At the r2SCAN+rVV10 level, BiInSe2 (space group R-3m) shows an average volume per atom of 28.1 Å³/atom.
According to r2SCAN meta-GGA, Cr5In3Si2 (space group P-1) has an average volume per atom of 16.9 Å³/atom.